Calculated properties

| Compound | Case | Theory | Remark | Result |
|---|---|---|---|---|
| the gas-phase reaction Rh(cod)Cp → RhCp + cod | cod: 1,5-cyclooctadiene | optB88-vdW//PBE0-D3(BJ) | not checked against measurements | reaction enthalpy at 298 K 372.5 kJ/mol |
| gas-phase reaction AlH2Br → AlBr + H2 | - | r²SCAN-D4//PBE0-D3(BJ) | not checked against measurements | reaction enthalpy at 298 K 79.3 kJ/mol |
| gas-phase reaction Al(CH3CH(CH2)CH3)2(acac) → Al(CH3C(O)CHC(CH2)O)(CH3CH(CH2)CH3) + CH3CH(CH3)CH3 | acac: acetylacetonate | PBE0-D3(BJ) | not checked against measurements | reaction enthalpy at 298 K 98.9 kJ/mol; reaction entropy at 298 K and 1 bar 169 J/(mol K) |
| the gas-phase reaction HfCp2Cl2 → HfCpCl2 + Cp | - | PBE0-D3(BJ) | not checked against measurements | reaction enthalpy at 298 K 374.1 kJ/mol; reaction entropy at 298 K and 1 bar 221 J/(mol K) |
| insertion reaction TiBr4 + SiF2 → Ti(SiBrF2)Br3 in the gas phase | - | r²SCAN-D4//ωB97X-D3(BJ) | the same calculation in ωB97M-V missed its lab check on transition metals' reaction enthalpies | reaction enthalpy at 298 K -67.0 kJ/mol |
| the gas-phase reaction Ir(acac)3 + NH3 → Ir(NH2)(acac)2 + Hacac | acac: acetylacetonato | PBE0-D3(BJ) | not checked against measurements | reaction enthalpy at 298 K 131.3 kJ/mol; reaction entropy at 298 K and 1 bar 67 J/(mol K) |
| gas-phase reaction of IrH(CO)3 with HCl giving the oxidative-addition product IrH2Cl(CO)3 | - | PW6B95-D3(BJ)//ωB97X-D3(BJ) | the same calculation in ωB97M-V missed its lab check on transition metals' reaction enthalpies | reaction enthalpy at 298 K -72.9 kJ/mol |
| gas-phase reaction Ru(C6H6)(chd) → Ru(C6H6) + chd | chd: 1,3-cyclohexadiene | RPBE//PBE0-D3(BJ) | not checked against measurements | reaction enthalpy at 298 K 293.6 kJ/mol |
| the gas-phase reaction Ir(EtCp)(chd) → Ir(chd) + EtCp | chd: 1,3-cyclohexadiene | ωB97M-V//PBE0-D3(BJ) | not checked against measurements | reaction enthalpy at 298 K 532.2 kJ/mol |
| the gas-phase oxidative addition Pt(CH2CHCH2)2 + H2 → PtH2(CH2CHCH2)2 | - | CCSD(T)//ωB97X-D3(BJ) | the same calculation in ωB97M-V missed its lab check on transition metals' reaction enthalpies | reaction enthalpy at 298 K 29.8 kJ/mol |
| the gas-phase reaction CH3CH(CH3)NCH2 → CH3CHNCH2 + CH3 | - | RPBE//PBE0-D3(BJ) | not checked against measurements | reaction enthalpy at 298 K 260.8 kJ/mol |
| WCl6 + SiH3 → WCl5 + SiH3Cl (abstraction, gas phase) | - | CCSD(T)//ωB97X-D3(BJ) | the same calculation in ωB97M-V missed its lab check on transition metals' reaction enthalpies; strong spin-orbit coupling is left out | reaction enthalpy at 298 K -242.3 kJ/mol |
| the gas-phase reaction CH3CH(CH3)NCCH2 → CH3CHCH3 + CH2CN | - | rev-vdW-DF2//PBE0-D3(BJ) | not checked against measurements | reaction enthalpy at 298 K 231.2 kJ/mol |
| gas-phase silylation reaction ZnCl2 + SiH2Cl2 → Zn(SiHCl2)Cl + HCl | - | CCSD(T)//ωB97X-D3(BJ) | not checked against measurements | reaction enthalpy at 298 K 97.9 kJ/mol |
| insertion reaction ZrF4 + SiH2 → Zr(SiH2F)F3 in the gas phase | - | PBE0-D3(BJ)//ωB97X-D3(BJ) | the same calculation in ωB97M-V missed its lab check on transition metals' reaction enthalpies | reaction enthalpy at 298 K -128.9 kJ/mol |
| gas-phase reaction AlH2(Me-amd) → AlH(CH3NC(CH2)NCH3) + H2 | Me-amd: N,N'-dimethylacetamidinate | PBE0-D3(BJ) | the same calculation in ωB97M-V missed its lab check | reaction enthalpy at 298 K 163.1 kJ/mol; reaction entropy at 298 K and 1 bar 92 J/(mol K) |
| the gas-phase ligand exchange Zn(C2H5)2 + Al(CH3)3 → Zn(C2H5)(CH3) + Al(C2H5)(CH3)2 | - | ωB97M-V//ωB97X-D3(BJ) | not checked against measurements | reaction enthalpy at 298 K -3.6 kJ/mol; Gibbs energy of reaction at 100 °C and 1 bar -8.5 kJ/mol; Gibbs energy of reaction at 200 °C and 1 bar -9.9 kJ/mol; Gibbs energy of reaction at 300 °C and 1 bar -11.3 kJ/mol; Gibbs energy of reaction at 400 °C and 1 bar -12.7 kJ/mol |
| gas-phase reaction CH3I → CH3 + I | - | ωB97M(2)//PBE0-D3(BJ) | - | reaction enthalpy at 298 K 235.6 kJ/mol |
| the gas-phase reaction AlBr2Cl → AlBr2 + Cl | - | ωB97M(2)//PBE0-D3(BJ) | not checked against measurements | reaction enthalpy at 298 K 474.2 kJ/mol |
| gas-phase reaction Mg(OEt)2 → Mg(OH)(OEt) + C2H4 | - | r²SCAN-D4//PBE0-D3(BJ) | not checked against measurements | reaction enthalpy at 298 K 59.6 kJ/mol |
| the gas-phase addition WOF4 + HCl → W(OH)ClF4 | - | CCSD(T)//ωB97X-D3(BJ) | not checked against measurements | reaction enthalpy at 298 K 21.0 kJ/mol |
| ligand redistribution WOF4(g) + Zn(C2H5)2(g) → WO(C2H5)F3(g) + Zn(C2H5)F(g) | - | r²SCAN-D4//ωB97X-D3(BJ) | not checked against measurements | reaction enthalpy at 298 K 15.6 kJ/mol |
| gas-phase reaction Al(N(CH3)2)2(acac) → Al(N(CH3)2)(CH3N)(acac) + CH3 | acac: acetylacetonate | ωB97M-V//PBE0-D3(BJ) | not checked against measurements | reaction enthalpy at 298 K 363.6 kJ/mol |
| gas-phase reaction Ta(N(CH3)2)5 → TaH(N(CH3)2)4 + CH3NCH2 | - | r²SCAN-D4//PBE0-D3(BJ) | not checked against measurements | reaction enthalpy at 298 K 161.7 kJ/mol |
| gas-phase reaction Al(CH3CH(CH2)CH3)2(MeCp) → Al(CH3CH(CH2)CH3)(MeCp)(CH3) + CH3CHCH2 | - | r²SCAN-D4//PBE0-D3(BJ) | not checked against measurements | reaction enthalpy at 298 K 81.1 kJ/mol |
| gas-phase reaction Lu(OiPr)3 → LuH(OiPr)2 + Me2CO | - | CCSD(T)//PBE0-D3(BJ) | not checked against measurements | reaction enthalpy at 298 K 221.0 kJ/mol |
| ligand redistribution MoCl5(g) + Zn(C2H5)2(g) → Mo(C2H5)Cl4(g) + Zn(C2H5)Cl(g) | - | ωB97M-V//ωB97X-D3(BJ) | not checked against measurements | reaction enthalpy at 298 K -111.1 kJ/mol; Gibbs energy of reaction at 100 °C and 1 bar -106.9 kJ/mol; Gibbs energy of reaction at 200 °C and 1 bar -106.1 kJ/mol; Gibbs energy of reaction at 300 °C and 1 bar -105.4 kJ/mol; Gibbs energy of reaction at 400 °C and 1 bar -104.8 kJ/mol |
| the gas-phase reaction Mo(MeCp)(CO)2(NO) + H2 → MoH(CO)2(NO) + MeCpH | - | ωB97M(2)//PBE0-D3(BJ) | not checked against measurements | reaction enthalpy at 298 K 333.4 kJ/mol |
| the gas-phase reaction Al(CH3CH(CH2)CH3)3 → Al(CH3CH(CH2)CH3)2(CH3CHCH2) + CH3 | - | PBE0-D3(BJ) | not checked against measurements | reaction enthalpy at 298 K 307.1 kJ/mol; reaction entropy at 298 K and 1 bar 183 J/(mol K) |
| ligand redistribution Ta(CH3)3Cl2(g) + Si2H6(g) → TaH(CH3)2Cl2(g) + CH3SiH2SiH3(g) | - | PW6B95-D3(BJ)//ωB97X-D3(BJ) | not checked against measurements | reaction enthalpy at 298 K -1.7 kJ/mol |
| gas-phase reaction CF3CHO → CF3CO + H | - | CCSD(T)//PBE0-D3(BJ) | not checked against measurements | reaction enthalpy at 298 K 386.0 kJ/mol |
| gas-phase reaction RhHCl2 → RhCl + HCl | - | ωB97M(2)//PBE0-D3(BJ) | not checked against measurements; a ground state's spin is unsure; spin-orbit coupling is treated only roughly | reaction enthalpy at 298 K 112.8 kJ/mol |